Simulation summary

When Ga vacancy near the interface of coherently strained Al$_{0.5}$Ga$_{0.5}$N on GaN(0001) (1.0 Å into GaN from interface 1, Ga-polarity (0001) face of GaN touching Al$_{0.5}$Ga$_{0.5}$N, 4 bonds to N) is calculated with HISS (remark: one site in one model; a metastable level in HSE06; the defect moves or rebonds away from this site; a broken-symmetry spin state; the same calculation in HSE06 missed its lab check), the transition level above valence band of GaN (+2/+1) is 0.26 eV.